Computed values

r2SCAN+rVV10 run on clean Pt(111) surface, H2O adsorbed on a full inhibitor layer of bis(dimethylamino)dimethylsilane (bound by SiMe2(NMe2)2 → SiC6H17N2* + ½ H2; 1.2 per nm²), 1.67 nm² cell finished: change in the cell's dipole moment on adsorption (positive if its positive end points outward) = -0.19 e Å, ΔWF upon adsorption = 0.20 eV, zero-point vibrational energy correction to E_ads = 0.04 eV, harmonic entropy change of adsorption, ΔS_ads(250 °C, 1 bar) = -107 J/(mol K)